According to WC, Heusler MgPd₂Sb has a DOS within ~0.2 eV of EF of 0.318 states/eV per atom and a ⟨vF⟩ of 8.024 10⁵ m/s.
According to DFT-PBEsol, ZrMo₃N₂ (space group Amm2, orthorhombic) has a DOS within ~0.2 eV of EF of 0.657 states/eV per atom.